DFT results

Q: What does DFT-r2SCAN give for Pt5Ti (100) (Cmmm) (3.9 Å thin film)?
A: The E_vac − EF is 5.37 eV.

Task: estimate the MEAM (force field) result for Ni4CoFe (Pmm2).
Answer: cell volume per atom 11.2 Å³ per atom